First-principles data

DFT (PBEsol) gives InGaAl2O6 (R3m) a mean electron effective mass of 0.29 electron masses. DFT (PBEsol) gives CdZn4Se2Te3 (R3m) (+2% uniaxial strain along [1-100], other dimensions held) an energy relative to the unstrained cell of 2.726 meV/atom and a uniaxial stress, positive in tension of 1.608 GPa. optB88-vdW predicts that Ni2Bi (Fd-3m) has a volume of 16 Å³ per atom. MACE-MPA-0 (machine-learned potential) gives Ca2Zn3Si (R-3m) a bulk modulus of 62 GPa.